DFT results

the reaction MoO2(NH)Br2* → MoO2(NH)Br* + Br* on Mo/N-terminated β-Mo2N(001) / optB88-vdW//rev-vdW-DF2 (remark: this method puts whole depositions too far uphill; the program warned about an electronic state) / energy change of the surface reaction, each species adsorbed on its own: -1.34 eV
bare Si0.5Ge0.5(100) in the p(2×2) buckled-dimer reconstruction, reaction SiCl4 → SiCl3* + Cl*, 1.22 nm² periodic slab model / optB88-vdW//r2SCAN+rVV10 (remark: not checked against measurements; one random arrangement of the alloy) / ΔE_rxn (separated reactants → adsorbed products): -1.91 eV
elementary step *Ru(tmm)(CO)3 → *Ru(CO)3 + *tmm over Ru(0001), tmm: trimethylenemethane / rev-vdW-DF2 (remark: this method puts whole depositions too far uphill) / energy change of the surface reaction, each species adsorbed on its own: -1.14 eV
bare rutile TiO2(110), etch step HF(g) → F (on 1 Ti) + H (on 1 O) (HF splitting its H-F bond, starting over Ti and O), 1.15 nm² cell / HSE06-D3(BJ)//r2SCAN+rVV10 (remark: not checked against measurements; sensitive to the slab's thickness) / product energy with respect to the separated reactants: -1.64 eV
the reaction cyclo[CH2CH2CH2CH2CH2]* → cyclo[CH2CH2CH2CH2CH]* + H* on Mo(110) / optB88-vdW//rev-vdW-DF2 (remark: not checked against measurements) / energy change of the surface reaction, each species adsorbed on its own: -0.52 eV
amorphous SiO2 with 4.1 OH/nm², reaction O-H* + Mo(PhEt)2 → O-Mo(PhEt)(PhEt·H)* (Mo(PhEt)2 = bis(ethylbenzene)molybdenum) at a full inhibitor layer of trimethoxy(propyl)silane (bound by Si(nPr)(OMe)3 + H* → SiC5H13O2* + CH4O; 2.8 per nm²), less one molecule per cell,, 1.45 nm² periodic slab model / optB88-vdW//r2SCAN+rVV10 (remark: not checked against measurements; a spectator ligand has slipped on or left its metal; one patch of a glass that a learned potential made; the slab has a lower form) / ΔE_rxn (separated reactants → adsorbed products): -0.18 eV
β-Si3N4(0001) with 6.0 Si-H/nm² and 6.0 NH/nm², reaction N-H* + HfCl4 → N-HfCl3* + HCl, 1.50 nm² periodic slab model / rev-vdW-DF2//r2SCAN+rVV10 (remark: not checked against measurements) / E(separated products) − E(separated reactants): 0.33 eV
the reaction W(CH3)2* → W(CH2)(CH3)* + H* on W(110) / rev-vdW-DF2 (remark: this method puts whole depositions too far uphill) / energy change of the surface reaction, each species adsorbed on its own: -0.20 eV